According to r²SCAN+rVV10, the etch step (*O)Si(CH3)3 + HF(g) + MeOH(g) → (*O)SiF(CH3)2 + CH3OH(g) + CH4(g) (HF replacing CH3, with MeOH as the proton's relay) on trimethylsilylated α-cristobalite SiO₂(101) with 2.4 OSiMe3 and 2.4 OH per nm² (simulation cell with a 1.63 nm² cross-section parallel to the surface) has a transition-state Bader charge of the reacting Si atom of 3.08 e, a transition-state Bader charge of the reacting C atom of -0.71 e, a transition-state Bader charge of the reacting F atom of -0.87 e and a transition-state Bader charge of the reacting O atom of -1.15 e.